{"compound": "bond-breaking attack by aqueous HF, with H3PO4 present, on the Si–O bond of the low-k SiOCH model cluster Si(CH3)2(OH)–OSiH3", "system": "reactants plus 3 explicit H2O, preformed etchant complex conc. 1 M, associative mechanism", "method": "LC-ωPBE-D3(BJ)/SMD//B3LYP-D4", "remark": "this method missed its lab check; the change with temperature is unreliable", "base-10 logarithm of the per-bond Eyring rate in s⁻¹ at 80 °C and a pre-associated etchant concentration of 1 mol L⁻¹": 0.2, "base-10 logarithm of the per-bond Eyring rate in s⁻¹ at 160 °C and a pre-associated etchant concentration of 1 mol L⁻¹": 0.6}
{"compound": "H3PO4 attack on a Si(OH)2F-OSiH3 cluster representing SiO2 with Si–O bond rupture in aqueous medium", "system": "associative path, 1 extra explicit water, 1 M etchant", "method": "r²SCAN-D4/SMD//B3LYP-D4", "remark": "this method missed its lab check; the change with temperature is unreliable", "log10(k_Eyring/s⁻¹) per bond at 80 °C with 1 mol/L etchant": 3.7, "log10(k_Eyring/s⁻¹) per bond at 160 °C with 1 mol/L etchant": 3.5}
{"compound": "OH⁻-mediated Si–N bond breaking in the SiF3-NHSiH3 cluster model of silicon nitride in water", "system": "associative pathway, 6 additional explicit waters, etchant concentration 1 mol/L", "method": "LC-ωPBE-D3(BJ)/SMD//B3LYP-D4", "remark": "this method missed its lab check; the change with temperature is unreliable; ωB97M-V's Si-N barriers are far below those from measured etch rates", "log10(k_Eyring/s⁻¹) per bond at 80 °C with 1 mol/L etchant": 4.9}
{"compound": "the aqueous cleavage of the Ge-Si bond of GeH2(SiH3)-SiH3 (a cluster model of SiGe) by OH⁻", "system": "4 further explicit waters, etchant at 1 mol/L, direct path with no adduct", "method": "r²SCAN-D4/SMD//B3LYP-D4", "remark": "this method missed its lab check; the change with temperature is unreliable; ωB97M-V's barriers for Ge and SiGe are far above those from measured etch rates", "log10(k_Eyring/s⁻¹) per bond at 80 °C with 1 mol/L etchant": -7.1}
{"compound": "HF attack on Ga(OH)2(H2O)–OZn(OH)(H2O)2 with rupture of the Ga–O bond in aqueous solution (molecular model of indium, gallium, zinc or tin oxides such as IGZO or ITO)", "system": "explicit solvation by 3 further H2O, 1 mol dm⁻³ etchant, mechanism in which the metal first coordinates the new ligand", "method": "PBE0-D3(BJ)/SMD//B3LYP-D4", "remark": "this method missed its lab check; the change with temperature is unreliable; the metal has fewer neighbors than in many solids, so may react far more easily than its film; the metal may hold too few waters; ωB97M-V's barriers on metals are below measured ones; forms with a further bridge, which can be much lower, were left out", "log10(k_Eyring/s⁻¹) per bond at 80 °C with 1 mol/L etchant": 7.0}
{"compound": "Si–N bond cleavage in the silicon nitride cluster model Si(NH2)F2-N(SiH3)2 by F⁻ with NH4⁺ in aqueous solution", "system": "reactants plus 3 explicit H2O, preformed etchant complex conc. 1 M, associative mechanism", "method": "LC-ωPBE-D3(BJ)/SMD//B3LYP-D4", "remark": "this method missed its lab check; the change with temperature is unreliable; probably overstates the barrier, as another protonated group would leave first; counts from a minimum that may not be reached; ωB97M-V's Si-N barriers are far below those from measured etch rates", "base-10 logarithm of the per-bond Eyring rate in s⁻¹ at 80 °C and a pre-associated etchant concentration of 1 mol L⁻¹": 5.8}
{"compound": "aqueous Si-N bond scission in Si(OH)3-NHSi(NH2)3 (a cluster representing silicon nitride) by HF in the presence of H3O⁺", "system": "reactants plus 3 explicit H2O, preformed etchant complex conc. 1 M, associative mechanism", "method": "ωB97M-V/C-PCM//B3LYP-D4", "remark": "this method missed its lab check; the change with temperature is unreliable; ωB97M-V's Si-N barriers are far below those from measured etch rates", "base-10 logarithm of the per-bond Eyring rate in s⁻¹ at 80 °C and a pre-associated etchant concentration of 1 mol L⁻¹": 7.7}
{"compound": "hydrolysis of Si(C2H5)(CH3)2-OSiH3 at the Si-O bond by H2O in water (cluster model of a silylated oxide or low-k film)", "system": "model with 3 extra explicit waters, reacting directly in pure water without forming an adduct", "method": "PBE0-D3(BJ)/SMD//B3LYP-D4", "remark": "this method missed its lab check; the change with temperature is unreliable", "log₁₀(k_TST/s⁻¹) per bond (pure H₂O, 80 °C)": -8.5, "log₁₀(k_TST/s⁻¹) per bond (pure H₂O, 160 °C)": -5.9}